First-principles data

According to r²SCAN+rVV10, Pt(SO4)2 (space group C2/m) (at 600 K) has a lattice thermal conductivity along the a axis of 1.2 W/(m K), a κL,b of 0.42 W/(m K) and a lattice thermal conductivity κl in the c direction of 7.7 W/(m K).

At the r²SCAN+U level, TaCoSr2O6 (space group Fm-3m) (T = 600 K) shows a phonon thermal conductivity of 3.8 W/(m K), an isotopically pure lattice thermal conductivity of 3.8 W/(m K), a κph with boundary scattering for 100 nm grains of 3.5 W/(m K), a lattice contribution to the thermal diffusivity of 1.1 mm²/s, a Cv-weighted anharmonic phonon linewidth as % of frequency of 5.0 and a cubic-to-harmonic force ratio in percent at classical thermal displacements of 19.

At the r²SCAN+U level, AgCuNiF6 (space group P-31c) (at 300 K) shows a lattice thermal conductivity along the a axis of 3.2 W/(m K), a κL,b of 3.2 W/(m K) and a lattice thermal conductivity κl in the c direction of 1.7 W/(m K).

At the r2SCAN level, LiLaC2O6 (space group C2/c) (T = 600 K) shows a phonon thermal conductivity of 1.6 W/(m K), an isotopically pure lattice thermal conductivity of 1.6 W/(m K), a κph with boundary scattering for 100 nm grains of 1.5 W/(m K), a lattice contribution to the thermal diffusivity of 0.54 mm²/s and a Cv-weighted anharmonic phonon linewidth as % of frequency of 5.3.

At the r2SCAN level, AgS2O7 (space group P-1) (at 300 K) shows a phonon thermal conductivity of 1.3 W/(m K), an isotopically pure lattice thermal conductivity of 1.3 W/(m K), a κph with boundary scattering for 100 nm grains of 1.2 W/(m K), a lattice contribution to the thermal diffusivity of 0.74 mm²/s and a Cv-weighted anharmonic phonon linewidth as % of frequency of 3.6.

At the r2SCAN level, Ta3SbP6O24 (space group R3) (T = 300 K) shows a phonon thermal conductivity of 1.0 W/(m K), an isotopically pure lattice thermal conductivity of 1.0 W/(m K), a κph with boundary scattering for 100 nm grains of 0.94 W/(m K), a lattice contribution to the thermal diffusivity of 0.55 mm²/s and a Cv-weighted anharmonic phonon linewidth as % of frequency of 3.5.

According to r2SCAN, huntite (CaMg3C4O12) (T = 600 K) has a phonon thermal conductivity of 2.5 W/(m K), an isotopically pure lattice thermal conductivity of 2.5 W/(m K), a κph with boundary scattering for 100 nm grains of 2.4 W/(m K), a lattice contribution to the thermal diffusivity of 0.76 mm²/s and a Cv-weighted anharmonic phonon linewidth as % of frequency of 3.9.

At the r²SCAN+rVV10 level, yttrium oxide nitrate (space group Pcca) (T = 300 K) shows a phonon thermal conductivity of 3.7 W/(m K), an isotopically pure lattice thermal conductivity of 3.7 W/(m K), a κph with boundary scattering for 100 nm grains of 3.3 W/(m K), a lattice contribution to the thermal diffusivity of 1.5 mm²/s and a Cv-weighted anharmonic phonon linewidth as % of frequency of 1.8.

According to r2SCAN, SrNa2P4O12 (space group P4/nbm) (T = 300 K) has a lattice thermal conductivity κl in the c direction of 2.0 W/(m K).

According to r2SCAN, La(SO4)Cl (space group P21/c) (at 300 K) has a lattice thermal conductivity along the a axis of 1.1 W/(m K), a κL,b of 1.0 W/(m K) and a lattice thermal conductivity κl in the c direction of 0.91 W/(m K).

At the r2SCAN level, ZnH2Se2O8 (space group P21/c) (at 300 K) shows a lattice thermal conductivity along the a axis of 1.9 W/(m K), a κL,b of 1.9 W/(m K) and a lattice thermal conductivity κl in the c direction of 1.3 W/(m K).

According to r2SCAN, Y2Mo4O15 (space group P21/c) (at 300 K) has a phonon thermal conductivity of 1.4 W/(m K), an isotopically pure lattice thermal conductivity of 1.5 W/(m K), a κph with boundary scattering for 100 nm grains of 1.2 W/(m K), a lattice contribution to the thermal diffusivity of 0.75 mm²/s and a Cv-weighted anharmonic phonon linewidth as % of frequency of 3.1.

At the r2SCAN level, strontium selenate (space group Cmcm) (T = 300 K) shows a phonon thermal conductivity of 4.2 W/(m K), an isotopically pure lattice thermal conductivity of 4.3 W/(m K), a κph with boundary scattering for 100 nm grains of 3.4 W/(m K), a lattice contribution to the thermal diffusivity of 2.2 mm²/s and a Cv-weighted anharmonic phonon linewidth as % of frequency of 2.2.

At the r2SCAN level, LuNbO4 (space group C2/m) (at 300 K) shows a phonon thermal conductivity of 4.9 W/(m K), an isotopically pure lattice thermal conductivity of 4.9 W/(m K), a κph with boundary scattering for 100 nm grains of 4.1 W/(m K), a lattice contribution to the thermal diffusivity of 2.3 mm²/s and a Cv-weighted anharmonic phonon linewidth as % of frequency of 3.3.

According to r2SCAN, Cr2GaRbO8 (space group C2/m) (T = 300 K) has a phonon thermal conductivity of 1.4 W/(m K), an isotopically pure lattice thermal conductivity of 1.4 W/(m K), a κph with boundary scattering for 100 nm grains of 1.3 W/(m K), a lattice contribution to the thermal diffusivity of 0.73 mm²/s and a Cv-weighted anharmonic phonon linewidth as % of frequency of 3.6.

At the r2SCAN level, lanthanum gallium garnet (space group Ia-3d) (T = 300 K) shows a phonon thermal conductivity of 7.0 W/(m K), a κph with boundary scattering for 100 nm grains of 3.1 W/(m K) and a lattice contribution to the thermal diffusivity of 2.7 mm²/s.

At the r2SCAN level, K3TbP2O8 (space group P21/m) (T = 300 K) shows a κL,b of 1.7 W/(m K).

At the r2SCAN level, AgP2O6 (space group Cmcm) (at 300 K) shows a lattice thermal conductivity along the a axis of 3.4 W/(m K), a κL,b of 4.1 W/(m K) and a lattice thermal conductivity κl in the c direction of 9.3 W/(m K).

According to r2SCAN, Li2Na2B2O5 (space group Cmcm) (T = 300 K) has a lattice thermal conductivity along the a axis of 4.9 W/(m K).